DFT results

Within PBE+D3(BJ), ZrPCl [P3m1] is found to have a lowest ω_opt(Γ) (< 0 if imaginary) of 132.8 cm^-1, a mean electronic dielectric constant ε∞ of 9.933 and a polarization-averaged long-wavelength refractive index of 3.152. IrPt2TiSi4 [Pm] was studied in MACE-MPA-0 (machine-learned potential), where its lowest ω_opt(Γ) (< 0 if imaginary) equals 61.10 cm^-1.